Simulation summary

crystal; system; method; remark; thermochemical threshold energy at 0 K [eV]
gas-phase dissociative ionization e⁻ + Hf(OMe)4(AsH3) → Hf(OMe)4 + AsH3⁺ + 2 e⁻; -; ωB97M-V//ωB97X-D3(BJ); not checked against measurements; 9.78
gas-phase ion-pair formation e⁻ + Sn(NMe2)2 → Sn(NMe2)⁺ + NMe2⁻ + e⁻; -; B2GP-PLYP-D3(BJ)//ωB97X-D3(BJ); not checked against measurements; 8.35
dissociative electron capture by gaseous ReOCl2 to give ReCl2⁻ and atomic oxygen; -; CCSD(T)//ωB97X-D3(BJ); "not checked against measurements; some of this molecule's thresholds have a large triples correction"; 4.21
the gas-phase dissociative electron attachment e⁻ + InMe(vinyl) → InMe + C2H3⁻; -; ωB97M-V//ωB97X-D3(BJ); not checked against measurements; 0.76
Cl⁻ formation from gaseous ScCl3 by electron-induced ion-pair dissociation, leaving ScCl2⁺; -; PBE0-D3(BJ)//ωB97X-D3(BJ); not checked against measurements; 8.69
dissociative electron capture by gaseous ReOF2 to give ReOF⁻ and atomic fluorine; -; CCSD(T)//ωB97X-D3(BJ); "not checked against measurements; some of this molecule's thresholds have a large triples correction"; 3.08
gas-phase dissociative electron attachment e⁻ + AlH2(vinyl) → AlH(vinyl) + H⁻; -; r²SCAN-D4//ωB97X-D3(BJ); not checked against measurements; 2.77
gas-phase dissociative ionization e⁻ + Hf(iPr)Cl3 → Hf(iPr)Cl2 + Cl⁺ + 2 e⁻; -; ωB97M-V//ωB97X-D3(BJ); not checked against measurements; 18.48
electron ionization of gaseous SiH2(AsH3) with neutral loss of SiH2 to leave AsH3⁺ and 2 free electrons; -; r²SCAN-D4//ωB97X-D3(BJ); not checked against measurements; 10.69
the gas-phase ion-pair formation e⁻ + MnOCl → MnCl⁺ + O⁻ + e⁻; -; PBE0-D3(BJ)//ωB97X-D3(BJ); not checked against measurements; 10.44
the gas-phase dissociative ionization e⁻ + BMe2(StBu) → BMe(StBu) + CH3⁺ + 2 e⁻; -; PBE0-D3(BJ)//ωB97X-D3(BJ); not checked against measurements; 14.04
reaction TiHF2(g) + e⁻ → TiF2(g) + H⁻(g); -; ωB97M-V//ωB97X-D3(BJ); not checked against measurements; 2.03
gas-phase dissociative electron attachment e⁻ + AlMe2(NHtBu) → AlMe2⁻ + NHtBu; -; PBE0-D3(BJ)//ωB97X-D3(BJ); not checked against measurements; 3.38
H⁻ formation from gaseous Ru(O)H by electron-induced ion-pair dissociation, leaving RuO⁺; -; ωB97M-V//ωB97X-D3(BJ); "not checked against measurements; a ground state's spin is unsure"; 10.36
gas-phase ion-pair formation e⁻ + SiCpMe2 → SiCpMe⁺ + CH3⁻ + e⁻; -; B2GP-PLYP-D3(BJ)//ωB97X-D3(BJ); not checked against measurements; 9.29
the gas-phase dissociative electron attachment e⁻ + Ge(O)Me2 → GeMe2⁻ + O; -; PBE0-D3(BJ)//ωB97X-D3(BJ); not checked against measurements; 4.11
gas-phase dissociative ionization e⁻ + HfBr(NMe2) → Hf(NMe2) + Br⁺ + 2 e⁻; -; CCSD(T)//ωB97X-D3(BJ); "not checked against measurements; includes a large, rough spin-orbit shift; the spin-orbit correction may lower a closed shell slightly too much"; 16.25
electron ionization of gaseous Pt(CO)2(NH3) with neutral loss of Pt(CO)2 to leave NH3⁺ and 2 free electrons; -; r²SCAN-D4//ωB97X-D3(BJ); not checked against measurements; 10.52
fragmentation of gaseous ReO(NH2) into ReO and NH2⁻ upon electron capture; -; CCSD(T)//ωB97X-D3(BJ); "not checked against measurements; some of this molecule's thresholds have a large triples correction; a ground state's spin is unsure; lacks the spin-orbit correction"; 3.39
gas-phase dissociative ionization e⁻ + Ir(allyl)(CO) → Ir(allyl) + CO⁺ + 2 e⁻; -; B2GP-PLYP-D3(BJ)//ωB97X-D3(BJ); not checked against measurements; 16.73
the gas-phase ion-pair formation e⁻ + RuHF3 → RuF3⁺ + H⁻ + e⁻; -; B2GP-PLYP-D3(BJ)//ωB97X-D3(BJ); "not checked against measurements; a ground state's spin is unsure"; 12.31
the gas-phase dissociative ionization e⁻ + YCl2I → YClI⁺ + Cl + 2 e⁻; -; PBE0-D3(BJ)//ωB97X-D3(BJ); not checked against measurements; 11.75
gas-phase DEA pathway of SiH3(NSi2H6) with SiH3⁻ as the ionic fragment and NSi2H6 as the neutral fragment; -; r²SCAN-D4//ωB97X-D3(BJ); not checked against measurements; 3.02
gas-phase ion-pair formation e⁻ + NiF(dmap) → NiF⁻ + dmap⁺ (rearranged) + e⁻; dmap: 1-dimethylamino-2-propoxo; ωB97M-V//ωB97X-D3(BJ); "not checked against measurements; a ground state's spin is unsure; an electronic state is unsure"; 7.88
gas-phase EI fragmentation CHF2O + e⁻ → [HCOF]⁺ + F + 2e⁻; parent molecule: difluoromethoxy radical; PBE0-D3(BJ)//ωB97X-D3(BJ); not checked against measurements; 13.36
the gas-phase dissociative ionization e⁻ + Ru(CO)4(OH2) → Ru(CO)4 + H2O⁺ + 2 e⁻; -; PBE0-D3(BJ)//ωB97X-D3(BJ); not checked against measurements; 12.68
the gas-phase dissociative ionization e⁻ + SnF4(PMe3) → SnF4 + PMe3⁺ + 2 e⁻; -; PBE0-D3(BJ)//ωB97X-D3(BJ); not checked against measurements; 9.07
gas-phase dissociative electron attachment e⁻ + HfMeF3 → HfF3 + CH3⁻; -; r²SCAN-D4//ωB97X-D3(BJ); not checked against measurements; 3.37
gas-phase dissociative electron attachment e⁻ + AlMe2(OtBu) → AlMe(OtBu) + CH3⁻; -; PBE0-D3(BJ)//ωB97X-D3(BJ); not checked against measurements; 3.44
the gas-phase dissociative ionization e⁻ + PFCl → PF + Cl⁺ + 2 e⁻; -; r²SCAN-D4//ωB97X-D3(BJ); not checked against measurements; 16.61
process e⁻ + Te(NH2) → Te⁻ + NH2 (DEA, gas phase); -; ωB97M-V//ωB97X-D3(BJ); not checked against measurements; 0.33
gas-phase dissociative ionization e⁻ + AlMe3(PH3) → AlMe3⁺ + PH3 + 2 e⁻; -; PBE0-D3(BJ)//ωB97X-D3(BJ); not checked against measurements; 9.22